Relaxed structures from a DFT study of a free-standing (101) film of 6 cation layers cut from tetragonal (P42/nmc) Hf0.5Zr0.5O2; indexed on a 3.6 × 3.6 × 5.2 Å cell, Hf and Zr in alternate planes, bare, doped with 2 Sm for Hf and 1 O vacancy per 45 Å² cell

They can include metastable forms, forms that only their symmetry keeps from distorting, and reference structures, such as a clean host or a free molecule. Many lattices were held, and may come from another functional. Learned potentials proposed many of the starting structures, and made any amorphous part.

A film (10 Hf, 47 O, 2 Sm and 12 Zr atoms), relaxed in r2SCAN+rVV10:
71
Lattice="7.1594 0 0 3.5797 6.2971 0 0 0 30.5" pbc="T T F"
O 3.643 0.262 6.979
O 7.198 0.264 6.985
O 8.987 3.75 7.175
O 5.405 3.761 7.169
Hf 3.62 4.675 7.807
Hf 7.195 4.676 7.808
Zr 5.394 1.422 7.887
Zr 1.813 1.453 7.896
O 3.615 2.345 8.475
O 7.188 2.351 8.472
O 5.416 5.86 8.708
O 8.99 5.85 8.721
O 3.625 4.468 9.871
O 7.195 4.468 9.874
O 1.82 1.7 10.117
O 5.403 1.69 10.125
Hf 3.615 2.584 10.713
Hf 7.189 2.584 10.713
Zr 5.404 5.692 10.761
Zr 8.983 5.702 10.78
O 3.606 0.288 11.358
O 7.201 0.284 11.361
O 5.404 3.799 11.601
O 8.989 3.796 11.596
O 3.62 2.39 12.795
O 7.189 2.39 12.792
O 5.404 5.921 13.102
O 8.981 5.952 13.087
Hf 3.604 0.518 13.666
Hf 7.202 0.518 13.665
Zr 8.983 3.634 13.677
Zr 5.402 3.673 13.696
O 3.591 4.517 14.291
O 7.214 4.513 14.295
O 1.821 1.76 14.528
O 5.404 1.752 14.525
O 3.546 0.329 15.736
O 7.256 0.328 15.738
O 8.982 3.837 16.038
O 5.4 3.975 15.991
Zr 1.82 1.606 16.633
Zr 5.401 1.562 16.552
Hf 3.588 4.74 16.627
Hf 7.215 4.739 16.626
O 3.674 2.503 17.158
O 7.126 2.506 17.155
O 8.979 5.962 17.347
O 5.402 6.001 17.583
O 1.818 2.149 18.835
O 3.434 4.57 18.782
O 7.367 4.568 18.784
O 5.401 1.668 18.855
Hf 3.671 2.604 19.486
Hf 7.128 2.605 19.49
Zr 8.979 5.932 19.498
Zr 5.398 5.685 19.634
O 3.547 0.525 20.056
O 7.252 0.525 20.06
O 5.396 3.715 20.289
O 3.244 2.81 21.428
O 7.539 2.817 21.436
O 8.978 5.518 21.52
O 5.402 5.787 21.703
Sm 3.591 0.605 22.54
Sm 7.209 0.601 22.542
Zr 5.41 3.816 22.521
Zr 8.982 3.657 22.748
O 5.401 1.879 23.103
O 3.676 4.568 23.389
O 7.129 4.573 23.396
O 1.819 1.787 23.521

A film (10 Hf, 47 O, 2 Sm and 12 Zr atoms), relaxed in r2SCAN+rVV10:
71
Lattice="7.1594 0 0 3.5797 6.2971 0 0 0 30.5" pbc="T T F"
O 3.556 0.252 6.976
O 7.169 0.253 6.977
O 5.37 3.739 7.17
O 8.95 3.753 7.162
Hf 3.577 4.666 7.803
Hf 7.163 4.666 7.803
Zr 1.796 1.409 7.881
Zr 5.376 1.447 7.892
O 3.579 2.337 8.468
O 7.165 2.338 8.469
O 5.366 5.839 8.719
O 8.945 5.853 8.702
O 3.571 4.457 9.868
O 7.164 4.458 9.868
O 1.792 1.68 10.122
O 5.372 1.691 10.113
Hf 3.578 2.574 10.71
Hf 7.165 2.574 10.71
Zr 5.371 5.692 10.777
Zr 8.95 5.683 10.756
O 3.588 0.276 11.356
O 7.153 0.276 11.355
O 5.369 3.788 11.594
O 8.948 3.79 11.599
O 3.576 2.381 12.79
O 7.164 2.381 12.791
O 5.37 5.945 13.086
O 8.951 5.914 13.1
Hf 3.59 0.51 13.665
Hf 7.151 0.51 13.665
Zr 5.371 3.627 13.676
Zr 8.95 3.666 13.694
O 3.602 4.506 14.292
O 7.139 4.508 14.29
O 1.791 1.747 14.524
O 5.369 1.754 14.528
O 3.645 0.322 15.737
O 7.096 0.322 15.735
O 5.372 3.833 16.038
O 8.95 3.969 15.993
Zr 1.792 1.558 16.552
Zr 5.371 1.601 16.634
Hf 3.605 4.735 16.628
Hf 7.137 4.735 16.628
O 3.519 2.5 17.155
O 7.224 2.497 17.159
O 5.369 5.958 17.349
O 8.953 5.999 17.584
O 5.37 2.148 18.838
O 3.757 4.564 18.786
O 6.988 4.566 18.783
O 1.795 1.665 18.856
Hf 3.521 2.601 19.494
Hf 7.223 2.6 19.489
Zr 5.373 5.93 19.5
Zr 8.952 5.679 19.635
O 3.646 0.522 20.064
O 7.101 0.521 20.056
O 8.948 3.711 20.293
O 3.931 2.816 21.441
O 6.794 2.803 21.43
O 5.373 5.514 21.522
O 8.959 5.784 21.705
Sm 3.604 0.595 22.545
Sm 7.146 0.604 22.544
Zr 8.971 3.813 22.525
Zr 5.379 3.654 22.751
O 1.797 1.876 23.105
O 3.527 4.57 23.402
O 7.232 4.564 23.39
O 5.374 1.784 23.524

A film (10 Hf, 47 O, 2 Sm and 12 Zr atoms), relaxed in r2SCAN+rVV10:
71
Lattice="7.1594 0 0 3.5797 6.2971 0 0 0 30.8" pbc="T T F"
O 7.661 6.038 6.978
O 7.172 0.311 7.059
O 5.161 3.558 7.196
O 8.954 3.536 7.594
Zr 5.234 1.15 7.836
Hf 6.923 4.422 7.942
Hf 3.57 4.677 7.987
Zr 1.471 1.481 8.162
O 6.863 2.366 8.725
O 5.371 5.751 8.659
O 3.516 1.69 8.779
O 9.407 5.946 9.116
O 4.007 4.04 9.886
O 7.178 4.587 9.954
O 1.485 1.499 10.264
Zr 5.248 5.581 10.831
O 5.333 1.629 10.895
Hf 3.351 2.369 10.89
Hf 7.042 2.709 10.991
Zr 8.725 5.788 11.084
O 3.288 0.336 11.641
O 8.938 3.75 11.583
O 3.543 5.956 11.784
O 5.839 4.026 12.058
O 7.598 2.044 12.865
O 3.598 2.588 12.928
O 8.668 5.816 13.259
Zr 8.848 3.598 13.777
Hf 6.935 0.39 13.894
O 5.355 5.95 13.871
Hf 3.495 0.719 13.977
Zr 5.154 3.802 14.055
O 5.372 1.779 14.576
O 3.31 4.641 14.61
O 7.137 3.982 14.74
O 2.268 2.046 15.03
O 4.044 0.073 15.853
O 7.177 0.601 15.916
O 5.102 3.83 16.234
Zr 5.282 1.611 16.793
O 8.941 3.978 16.819
Hf 6.95 4.703 16.838
Zr 1.603 1.844 17.016
Hf 3.5 5.024 16.958
O 5.397 6.095 17.5
O 6.914 2.669 17.583
O 3.563 2.01 17.729
O 5.893 0.061 18.039
O 4.019 4.401 18.847
O 7.205 4.923 18.874
O 1.541 1.868 19.212
Zr 5.308 5.966 19.654
O 5.382 1.987 19.764
Hf 3.409 2.691 19.899
Hf 7.088 3.088 19.888
Zr 8.835 6.125 20.065
O 8.997 4.04 20.502
O 3.357 0.614 20.568
O 0.142 0.2 20.764
O 5.769 4.468 20.961
O 7.164 2.635 21.874
O 3.708 2.792 21.948
O 8.891 6.074 22.145
Sm 8.972 3.861 22.843
Zr 7.074 0.77 22.863
Zr 5.453 3.761 22.88
Sm 3.604 0.754 23.163
O 3.945 5.082 23.441
O 1.587 1.59 23.663
O 6.962 4.804 23.684
O 5.544 1.862 23.822

A film (10 Hf, 47 O, 2 Sm and 12 Zr atoms), relaxed in r2SCAN+rVV10:
71
Lattice="7.1594 0 0 3.5797 6.2971 0 0 0 30.6" pbc="T T F"
O 3.647 0.276 7.008
O 7.195 0.276 7.042
O 5.383 3.775 7.207
O 8.985 3.756 7.218
Hf 3.611 4.681 7.844
Zr 5.372 1.427 7.927
Zr 1.789 1.469 7.943
Hf 7.183 4.691 7.857
O 3.602 2.341 8.544
O 7.17 2.382 8.491
O 5.433 5.87 8.751
O 8.963 5.857 8.762
O 3.613 4.485 9.899
O 7.192 4.474 9.937
O 1.785 1.709 10.155
O 5.411 1.69 10.166
Hf 3.604 2.587 10.757
Hf 7.171 2.594 10.751
Zr 5.391 5.699 10.808
Zr 8.975 5.707 10.821
O 3.594 0.331 11.355
O 7.192 0.265 11.448
O 5.36 3.801 11.635
O 9.015 3.794 11.642
O 7.161 2.409 12.809
O 3.628 2.393 12.876
O 5.433 5.914 13.142
O 8.935 5.946 13.121
Hf 3.599 0.526 13.699
Hf 7.192 0.513 13.717
Zr 8.976 3.645 13.721
Zr 5.394 3.652 13.737
O 3.586 4.575 14.258
O 7.202 4.463 14.416
O 5.477 1.738 14.598
O 1.737 1.757 14.554
O 3.563 0.376 15.712
O 7.251 0.304 15.842
O 5.316 3.909 16.029
O 9.055 3.831 16.077
Zr 1.81 1.6 16.646
Zr 5.396 1.585 16.644
Hf 7.187 4.728 16.642
Hf 3.591 4.748 16.67
O 7.159 2.558 17.095
O 3.629 2.412 17.371
O 8.852 5.967 17.43
O 5.6 5.978 17.522
O 3.7 4.745 18.752
O 7.107 4.499 18.876
O 1.593 1.656 18.998
O 5.608 1.744 19.182
Zr 5.397 5.791 19.547
Sm 3.597 2.637 19.748
Sm 8.991 5.825 19.7
Zr 7.225 2.69 19.875
O 3.345 0.359 20.734
O 8.952 3.763 20.659
O 0.314 0.267 20.816
O 5.392 4.007 20.844
O 7.249 2.56 22.052
O 3.476 2.577 22.219
O 8.948 5.818 22.159
Zr 8.96 3.855 22.617
Hf 7.123 0.544 22.782
Hf 3.645 0.573 22.767
Zr 5.364 3.578 22.818
O 3.758 4.81 23.399
O 6.991 4.784 23.383
O 1.798 0.904 23.501
O 5.4 1.584 23.592

A film (10 Hf, 47 O, 2 Sm and 12 Zr atoms), relaxed in r2SCAN+rVV10:
71
Lattice="7.1594 0 0 3.5797 6.2971 0 0 0 30.6" pbc="T T F"
O 3.563 0.263 7.034
O 7.147 0.268 7.007
O 5.371 3.75 7.21
O 8.929 3.76 7.204
Hf 7.151 4.671 7.839
Zr 1.784 1.43 7.926
Zr 5.362 1.446 7.933
Hf 3.568 4.68 7.852
O 7.156 2.333 8.538
O 3.566 2.369 8.486
O 5.333 5.853 8.753
O 8.959 5.854 8.75
O 3.573 4.463 9.931
O 7.142 4.476 9.895
O 5.339 1.698 10.15
O 1.804 1.683 10.161
Hf 3.569 2.584 10.747
Hf 7.156 2.578 10.752
Zr 5.364 5.696 10.813
Zr 8.94 5.69 10.805
O 7.143 0.321 11.35
O 3.58 0.257 11.443
O 5.394 3.784 11.64
O 8.9 3.794 11.631
O 3.544 2.4 12.806
O 7.175 2.384 12.871
O 5.324 5.939 13.116
O 8.981 5.907 13.139
Hf 3.58 0.506 13.713
Hf 7.148 0.518 13.695
Zr 5.363 3.639 13.719
Zr 8.94 3.644 13.733
O 7.133 4.566 14.255
O 3.59 4.456 14.413
O 1.863 1.73 14.596
O 5.282 1.751 14.551
O 7.109 0.368 15.709
O 3.64 0.297 15.838
O 8.865 3.904 16.026
O 5.444 3.825 16.077
Zr 1.787 1.579 16.641
Zr 5.361 1.594 16.643
Hf 3.576 4.721 16.641
Hf 7.14 4.742 16.668
O 3.549 2.551 17.091
O 7.18 2.406 17.368
O 5.241 5.963 17.428
O 9.151 5.973 17.523
O 7.252 4.741 18.751
O 3.497 4.492 18.876
O 5.144 1.654 18.998
O 2 1.741 19.185
Zr 8.948 5.788 19.548
Sm 7.149 2.635 19.749
Sm 5.383 5.822 19.697
Zr 3.618 2.685 19.88
O 6.897 0.357 20.733
O 5.345 3.76 20.661
O 3.865 0.268 20.815
O 8.942 4.006 20.848
O 3.642 2.559 22.056
O 7.028 2.575 22.222
O 5.341 5.817 22.157
Zr 5.354 3.855 22.619
Hf 3.516 0.542 22.782
Hf 7.197 0.571 22.767
Zr 8.916 3.577 22.821
O 3.386 4.782 23.385
O 7.309 4.809 23.401
O 5.351 0.899 23.502
O 1.793 1.581 23.593

A film (10 Hf, 47 O, 2 Sm and 12 Zr atoms), relaxed in r2SCAN+rVV10:
71
Lattice="7.1594 0 0 3.5797 6.2971 0 0 0 30.6" pbc="T T F"
O 3.555 0.315 6.977
O 7.199 0.316 6.981
O 5.388 3.809 7.15
O 8.97 3.792 7.166
Hf 3.599 4.719 7.802
Hf 7.178 4.72 7.803
Zr 1.82 1.47 7.884
Zr 5.4 1.49 7.884
O 3.621 2.403 8.471
O 7.165 2.408 8.468
O 5.385 5.877 8.721
O 8.959 5.908 8.682
O 3.556 4.52 9.873
O 7.215 4.519 9.877
O 1.811 1.745 10.079
O 5.394 1.702 10.123
Hf 3.606 2.618 10.701
Hf 7.18 2.619 10.701
Zr 5.392 5.725 10.772
Zr 8.972 5.733 10.759
O 7.209 0.348 11.36
O 3.573 0.352 11.356
O 5.384 3.822 11.554
O 8.969 3.791 11.592
O 3.643 2.45 12.803
O 7.133 2.452 12.8
O 8.968 5.953 12.981
O 5.392 5.894 13.103
Hf 3.612 0.535 13.644
Hf 7.168 0.535 13.643
Zr 8.97 3.664 13.644
Zr 5.39 3.657 13.69
O 3.536 4.611 14.29
O 7.243 4.608 14.294
O 1.806 1.728 14.435
O 5.39 1.647 14.45
O 3.566 0.582 15.795
O 7.21 0.58 15.797
O 5.387 3.636 15.897
O 8.97 3.53 16.219
Zr 1.808 1.531 16.544
Zr 5.387 1.617 16.551
Sm 3.614 4.73 16.777
Sm 7.162 4.729 16.775
O 5.389 6.006 17.549
O 3.866 2.376 17.793
O 6.909 2.377 17.792
O 8.966 6.103 17.761
O 1.807 1.673 19.186
O 3.731 4.707 19.191
O 7.043 4.707 19.19
Zr 5.387 5.968 19.608
Hf 3.507 2.703 19.822
Hf 7.267 2.704 19.822
Zr 8.967 5.724 19.773
O 3.834 0.67 20.389
O 6.938 0.671 20.389
O 8.967 3.782 20.486
O 5.387 3.129 20.599
O 5.387 5.781 21.646
O 3.317 2.522 22.018
O 7.457 2.522 22.018
O 8.966 5.74 22.02
Hf 3.49 0.495 22.596
Hf 7.281 0.496 22.597
Zr 5.387 3.511 22.66
Zr 8.967 3.846 22.681
O 5.388 1.579 23.335
O 3.717 4.677 23.361
O 7.057 4.676 23.362
O 1.807 1.03 23.623

A film (10 Hf, 47 O, 2 Sm and 12 Zr atoms), relaxed in r2SCAN+rVV10:
71
Lattice="7.1594 0 0 3.5797 6.2971 0 0 0 31" pbc="T T F"
O 3.9 0.286 6.975
O 5.114 4.41 7.135
O 8.811 3.65 7.257
O 7.1 0.431 7.622
Hf 6.904 4.893 7.903
Hf 3.351 4.61 8.013
Zr 5.225 1.188 8.215
Zr 1.459 1.809 8.219
O 3.597 2.515 8.624
O 6.719 2.812 8.703
O 8.709 5.562 8.989
O 5.866 6.168 9.164
O 3.68 4.7 10.048
O 1.566 2.37 10.105
O 5.29 1.387 10.343
Hf 3.542 2.566 10.791
Hf 6.896 2.548 11.059
O 7.293 4.617 11.051
Zr 9.176 5.533 11.14
Zr 5.438 5.613 11.198
O 7.354 0.56 11.557
O 3.162 0.862 11.769
O 5.12 3.507 11.819
O 2.44 3.685 12.118
O 7.14 2.642 13.115
O 9.179 5.923 13.199
O 5.19 5.663 13.371
Sm 3.612 0.547 14.043
Hf 7.252 0.724 13.987
Zr 8.948 3.728 14.098
Zr 5.564 3.743 14.238
O 1.82 1.79 14.577
O 3.627 4.041 14.739
O 7.295 4.717 14.695
O 5.436 1.726 14.803
O 7.309 0.434 15.975
O 3.482 0.435 16.315
O 5.676 3.754 16.36
O 8.75 3.625 16.502
Zr 5.437 1.554 17.001
Sm 3.615 4.684 17.118
Hf 7.225 4.873 17.182
Zr 1.837 1.592 17.258
O 3.751 2.442 17.778
O 8.958 5.983 17.893
O 7.094 2.138 17.958
O 5.422 5.896 18.058
O 7.285 4.5 19.179
O 1.89 1.865 19.376
O 3.482 4.53 19.452
O 5.374 1.575 19.679
Hf 3.675 2.576 20.085
Hf 7.189 2.565 20.147
Zr 5.424 5.643 20.149
Zr 8.983 5.741 20.161
O 7.338 0.414 20.749
O 3.515 0.331 20.778
O 5.486 3.759 20.886
O 8.724 3.802 21.1
O 3.609 2.505 22.106
O 6.986 2.355 22.287
O 9.01 6.075 22.293
O 5.414 5.764 22.404
Hf 7.316 0.41 22.925
Hf 3.626 0.596 22.974
Zr 5.361 3.535 23.073
Zr 8.903 3.618 23.108
O 3.509 4.626 23.706
O 7.219 4.592 23.741
O 1.8 1.612 23.78
O 5.024 1.757 24.025

A film (10 Hf, 47 O, 2 Sm and 12 Zr atoms), relaxed in r2SCAN+rVV10:
71
Lattice="7.1594 0 0 3.5797 6.2971 0 0 0 31" pbc="T T F"
O 5.346 4.171 7.012
O 3.458 0.565 7.334
O 7.218 0.587 7.294
O 8.9 3.628 7.322
Zr 1.744 1.663 7.916
Hf 3.667 4.734 8.047
Zr 5.334 1.392 8.12
Hf 7.023 4.746 8.053
O 6.834 2.737 8.741
O 8.955 5.764 8.675
O 3.843 2.761 8.753
O 5.308 5.696 8.967
O 1.778 1.816 9.921
O 7.271 4.725 10.212
O 5.291 1.41 10.29
O 3.403 4.674 10.266
Hf 7.141 2.602 10.834
Hf 3.523 2.62 10.875
Zr 5.317 5.68 11.009
Zr 8.937 5.711 10.958
O 5.368 3.647 11.515
O 7.306 0.6 11.566
O 3.328 0.591 11.653
O 8.864 3.47 11.733
O 7.027 2.536 13.063
O 9.133 5.656 13.088
O 3.583 2.873 13.28
O 5.04 5.556 13.318
Hf 7.093 0.574 13.845
Zr 8.795 3.498 13.835
Sm 3.515 0.506 13.946
Zr 5.421 3.59 13.904
O 7.223 4.567 14.537
O 1.571 1.592 14.724
O 5.435 1.614 14.746
O 10.419 6.128 15.745
O 5.077 3.962 15.917
O 2.099 3.667 16.123
O 3.525 0.512 16.226
Zr 5.437 1.327 16.833
Sm 7.151 4.61 16.871
Zr 1.985 1.674 17.008
O 7.169 2.257 17.075
Hf 3.604 4.678 17.129
O 3.855 2.519 17.715
O 9.032 5.821 17.906
O 5.138 6.017 17.892
O 1.793 2.213 19.139
O 6.808 4.225 19.062
O 3.553 4.521 19.32
O 5.642 1.687 19.381
Hf 3.784 2.488 19.864
Zr 5.487 5.528 19.937
O 3.605 0.367 20.007
Zr 9.134 5.899 20.031
Hf 7.283 2.65 20.188
O 0.282 0.456 20.673
O 5.282 3.664 21.019
O 8.559 4.175 21.09
O 3.111 2.272 21.821
O 5.416 0.26 22.186
O 5.673 5.901 22.193
O 7.14 2.481 22.314
Hf 0.315 0.459 22.753
Zr 8.957 3.574 23
Zr 5.56 3.814 23.044
Hf 3.679 0.78 23.089
O 3.571 4.767 23.385
O 7.348 4.722 23.761
O 1.76 1.584 23.883
O 4.788 2.212 23.988
